DFT results

## monoclinic Ba3Si4P6 in P21/m
r²SCAN shifted to the HSE06 gap results
n_∞: 2.93
high-frequency dielectric constant: 8.58
index of refraction at 589 nm: 3.33
zero-frequency electronic birefringence Δn(0): 0.165
Δn at 589 nm: 0.172
photon energy hν at the 1 per micron onset of direct absorption: 1.98 eV